Calculated properties

Task: estimate the DFT (PBEsol) result for the Ru adatom on Ru/Si-terminated Pnma Ru2Si(100) (ideal cut, lowest-energy termination) (remark: the same calculation in r2SCAN missed its lab check on pure metals' adatoms; this ideal face wouldn't be stable in equilibrium).
Answer: activation energy for migration along [010] 1.60 eV, diffusion activation energy parallel to [010], including the defect formation energy, for the stoichiometric crystal at 300 °C 2.22 eV, migration barrier perpendicular to [010] 1.86 eV and Arrhenius activation energy for diffusion (formation + migration) at right angles to [010], stoichiometric material at 300 °C 2.47 eV

Q: What does DFT (PBEsol) give for a native aluminum interstitial (Alᵢ) in Al8 Mo3 (C2/m, no. 12) (β = 101°) (remark: the same calculation in r2SCAN missed its lab check on diffusion in compounds; the path runs obliquely to this direction)?
A: The Em along c is 1.26 eV and the activation enthalpy for diffusion parallel to c, ΔHf + ΔHm, at stoichiometry and 300 °C is 5.07 eV.

Q: What does DFT (r2SCAN) give for C migration by the interstitial mechanism in rutile GeO2 (P42/mnm) (path: the lowest for long-range travel along one line, charge +4) (remark: not checked against measurements)?
A: The migration barrier is 1.29 eV, the ΔVm (> 0 if the migration barrier rises under compression) is 0.4 Å3, the biaxial strain sensitivity of the activation energy for migration, (001) plane, tension positive is 148 meV/%, the smallest signed change in migration barrier per unit tensile strain over all orientations, uniaxial stress along [100] is 2 meV/% and the upper limit over orientations of the slope of hopping barrier versus tensile strain, uniaxial loading along [100] is 77 meV/%.

Task: estimate the DFT (r2SCAN) result for diffusion of the interstitial N along the Σ5 (310)[001] symmetric tilt grain boundary in L12 Al3Sc (remark: not checked against measurements).
Answer: migration energy barrier in the [001] direction 1.15 eV, migration energy barrier in the [13̄0] direction 1.82 eV, lowest-direction migration energy relative to bulk 0.09 eV and migration barrier in the easiest direction minus the bulk's, plus the segregation energy -1.09 eV

Task: estimate the hybrid DFT (HSE06) result for interstitial platinum diffusion in HZO (HfZrO₄) (Pc, no. 7) (an ordered alloy, path: the lowest for long-range travel along one line, charge +2) (remark: not checked against measurements).
Answer: migration barrier 2.31 eV

Q: What does DFT (r2SCAN) give for Mn migration by the interstitial mechanism in Ti (P63/mmc) (remark: not checked against measurements; activation energies built on it missed their lab check)?
A: The diffusion barrier along [001] is 0.21 eV and the Em (3D) is 0.55 eV.

Task: estimate the PBEsol on r2SCAN geometries result for vacancy-mediated cobalt diffusion in titanium disilicide (TiSi₂) (Fddd, no. 70) (substituting for Ti, as a complex with a vacant Ti site, axes ordered a < b < c) (remark: not checked against measurements; a structure wasn't relaxed in its final electronic state; an upper bound; activation energies built on it missed their lab check).
Answer: diffusion barrier along [011] 4.24 eV, upper bound on the migration barrier for three-dimensional diffusion 4.27 eV and energy of the highest solute–vacancy exchange transition state above the lowest-energy solute–vacancy pair 2.64 eV

Q: What does DFT (PBEsol) give for diffusion of the Al vacancy along the (211) twin boundary in θ-CuAl2 (remark: not checked against measurements)?
A: The migration energy barrier in the [011̄] direction is 0.70 eV, the Em (in-plane, ⊥ [011̄]) is 0.70 eV, the lowest-direction migration energy relative to bulk is 0.18 eV and the migration barrier in the easiest direction minus the bulk's, plus the segregation energy is -0.46 eV.